In₃Ga₂As₂Bi₃ (R3m) / GAM / softest optical mode frequency at q = 0 (negative if unstable) 18.76 1/cm
SiSSe (C2/m), ε_biax = -4.5% in the (001) plane, all other strains zero / SevenNet-0+D3(BJ) (machine-learned potential) / softest optical mode frequency at q = 0 (negative if unstable) 69.43 1/cm
AgZn2GaSe4 (I-42m), +2.4% uniaxial strain along [110] / HSE06 / softest optical mode frequency at q = 0 (negative if unstable) 48.56 1/cm
RuNiSi₂ (P4mm) / GGA-PBEsol / softest optical mode frequency at q = 0 (negative if unstable) 161.8 1/cm / ρ_ph(300 K) in the ab plane 64.40 μΩ·cm / ρ_ph(300 K) along c 43.09 μΩ·cm / e-ph coupling constant 0.868 / electronic mean free path at T = 300 K 6.960 nm
CuSc2ZrO (P4/mmm) / GGA-PBEsol / softest optical mode frequency at q = 0 (negative if unstable) 103.0 1/cm
Ge3Sn (C2/m) / GGA-PBEsol (remark: metallic, and in good metals electrons carry most of the heat; the lattice part leaves out scattering by electrons, so may be too high) / softest optical mode frequency at q = 0 (negative if unstable) 44.93 1/cm / direction-averaged lattice contribution to the thermal conductivity at 300 K 21.29 W/m·K / directionally averaged lattice thermal conductivity at 300 K without isotope scattering 22.71 W/m·K
ilmenite NiTiO₃ (R3̄), under uniaxial strain of -1.5% in the [0001] direction / B3LYP (remark: not the ground state) / softest optical mode frequency at q = 0 (negative if unstable) 187.0 1/cm
cooperite (PtS), -4.5% isotropic strain within the (100) plane / PET-MAD-S 1.6 (machine-learned potential) / softest optical mode frequency at q = 0 (negative if unstable) 101.8 1/cm
Ti₁₀CdIn (C2/m) / HSE06 / softest optical mode frequency at q = 0 (negative if unstable) 26.44 1/cm
ScGe (Cmcm), [001], [100] shear strain component = +4.5% / HISS / softest optical mode frequency at q = 0 (negative if unstable) 118.5 1/cm
Y₂Sc₂Se₃S (Pm), -2% isotropic strain within the (001) plane / PET-OMat-S (machine-learned potential) / softest optical mode frequency at q = 0 (negative if unstable) 96.77 1/cm
Ga₃AlAs₃N (Pmm2) / r²SCAN / softest optical mode frequency at q = 0 (negative if unstable) 75.38 1/cm